Computed values

compound; symmetry; case; theory; result
SnGe3Si10; R3m; +2% biaxial strain in the (0001) plane; PET-OMat-S (machine-learned potential); volume 22.7 Å³/atom
In3LaAs2; No. 164; -; WC; density of states within about 0.2 eV of the Fermi level 0.528 states/eV per atom